Computed values

Within DFT (PBEsol), LuAlO$_3$ (space group R$\bar{3}$c) is found to have a formation energy per atom of -3.4 eV atom⁻¹.

Within WC, MnHfCl$_6$ (space group R$\bar{3}$) is found to have a hole eff. mass (directional harmonic avg.) of 1.324 m_0 and a largest single-site spin moment (m$_{max}$) of 4.485 Bohr magnetons.